DFT results

Compound	Case	Method	Remark	Result
α-cristobalite SiO2(101) slab terminated with chlorine at 4.9 atoms/nm²	inhibitor layer of aniline (bound by aniline + Cl* → C6H6N* + HCl), 1.63 nm² cell	r²SCAN+rVV10	this method missed its lab check on layers' densities and losses; this layer may not form	reaction energy per added molecule (from 0 to 0.6 per nm²) 0.10 eV; reaction energy per added molecule (from 0.6 to 1.2 per nm²) 0.02 eV; reaction energy per added molecule (from 1.2 to 1.8 per nm²) -0.06 eV; reaction energy per added molecule (from 1.8 to 2.5 per nm²) -0.04 eV; reaction energy per added molecule (from 2.5 to 3.1 per nm²) 0.09 eV; reaction energy per added molecule (from 3.1 to 3.7 per nm²) -0.15 eV
bare (100) surface of TiN	ordered monolayer of the phosphonic acid C10H6F17O3P (R-PO(OH)2 → RPO3H* + ½ H2, R = 1H,1H,2H,2H-perfluorodecyl)	rev-vdW-DF2	not checked against measurements; a small difference, which magnifies errors	reaction energy per added molecule (on going from 2.80 to 3.20 per nm², negative if favourable) -5.9 eV; reaction energy per added molecule (on going from 3.20 to 3.74 per nm², negative if favourable) -3.0 eV
bare (111) face of copper	inhibitor layer of 1-hexene (bound by BuCHCH2 → C6H11* + ½ H2), 1.48 nm² cell	optB88-vdW//r²SCAN+rVV10	r2SCAN+rVV10 missed its lab check on layers' densities and losses; the full layer is unfavourable at 200 °C and 100 Pa	reaction energy per added molecule (from 2 to 2.7 per nm²) 0.07 eV; reaction energy per added molecule (from 2.7 to 3.4 per nm²) 0.55 eV
bare (110) face of tungsten	inhibitor layer of imidazole (bound by imidazole → C3H3N2* + ½ H2), 1.48 nm² cell	RPBE//r²SCAN+rVV10	r2SCAN+rVV10 missed its lab check on layers' densities and losses	reaction energy per added molecule (from 0 to 0.7 per nm²) -1.07 eV; reaction energy per added molecule (from 0.7 to 1.3 per nm²) -0.98 eV; reaction energy per added molecule (from 1.3 to 2 per nm²) -0.92 eV; reaction energy per added molecule (from 2 to 2.7 per nm²) -0.89 eV; reaction energy per added molecule (from 2.7 to 3.4 per nm²) -0.43 eV; reaction energy per added molecule (from 3.4 to 4 per nm²) -0.37 eV
amorphous Al2O3 surface bearing 7.2 OH groups per nm²	inhibitor layer of benzenethiol (bound by PhSH + OH* → C6H5S* + H2O), 1.11 nm² cell	ωB97M-V//r²SCAN+rVV10	r2SCAN+rVV10 missed its lab check on layers' densities and losses; one patch of a glass that a learned potential made; the full layer is unfavourable at 200 °C and 100 Pa; the slab has a lower form	reaction energy per added molecule (from 1.8 to 2.7 per nm²) 0.21 eV; reaction energy per added molecule (from 2.7 to 3.6 per nm²) 0.31 eV
(001) face of bare monoclinic HfO2	ordered monolayer of the phosphonic acid C2H7O3P (R-PO(OH)2 → RPO3H* + H*, R = ethyl, H* on a surface anion)	optB88-vdW on rev-vdW-DF2 geometries	not checked against measurements; a small difference, which magnifies errors; at one density or more, protons moved, so the layer isn't quite the equation's product; at one density or more, includes a rearrangement of the surface	reaction energy per added molecule (on going from 2.53 to 3.79 per nm², negative if favourable) -3.0 eV
bare (110) face of molybdenum	inhibitor layer of butylphosphonic acid (bound by BuPO3H2 → PC4H10O3* + ½ H2), 1.54 nm² cell	rev-vdW-DF2//r²SCAN+rVV10	r2SCAN+rVV10 missed its lab check on layers' densities and losses	reaction energy per added molecule (from 3.9 to 4.6 per nm²) -2.86 eV; reaction energy per added molecule (from 4.6 to 5.2 per nm²) -1.71 eV
Ru(0001) (clean surface)	ordered monolayer of the phosphonic acid C6H7O3P (R-PO(OH)2 → RPO3H* + ½ H2, R = phenyl)	optB88-vdW on rev-vdW-DF2 geometries	not checked against measurements; a small difference, which magnifies errors	reaction energy per added molecule (on going from 3.17 to 3.97 per nm², negative if favourable) -3.4 eV; reaction energy per added molecule (on going from 3.97 to 4.54 per nm², negative if favourable) -2.6 eV
bare Cu2O(111)	ordered monolayer of the sulfonic acid C4H10O3S (R-SO3H → RSO3* + H*, R = butyl, H* on a surface anion)	BEEF-vdW on rev-vdW-DF2 geometries	not checked against measurements; a non-stoichiometric surface may be more stable; a small difference, which magnifies errors; at one density or more, not every molecule is bonded to the surface; at one density or more, protons moved, so the layer isn't quite the equation's product; at one density or more, includes a rearrangement of the surface	reaction energy per added molecule (on going from 3.23 to 4.84 per nm², negative if favourable) -0.3 eV
bare anatase TiO2(101)	ordered monolayer of the phosphonic acid C11H25O4P (R-PO(OH)2 → RPO3H* + H*, R = 11-hydroxyundecyl, H* on a surface anion)	rev-vdW-DF2	not checked against measurements; a small difference, which magnifies errors	reaction energy per added molecule (on going from 2.58 to 3.45 per nm², negative if favourable) -2.9 eV
Ta(110) (clean surface)	ordered monolayer of the carboxylic acid C19H38O2 (R-COOH → RCOO* + ½ H2, R = octadecyl)	r²SCAN+rVV10 on rev-vdW-DF2 geometries	not checked against measurements; a small difference, which magnifies errors; at one density or more, a carboxylate has bent over, and binds through its carbon too	reaction energy per added molecule (on going from 3.72 to 4.35 per nm², negative if favourable) -8.6 eV; reaction energy per added molecule (on going from 4.35 to 5.21 per nm², negative if favourable) -2.7 eV